Computed values

the aqueous [SbCl(OH)2] complex (trigonal-pyramidal geometry, singlet state) was studied in B3LYP-D4/C-PCM with no outer waters, where its internuclear distance of the Sb–Cl bond equals 2.468 Å and its Sb–O(hydroxo) bond length equals 2.001 Å.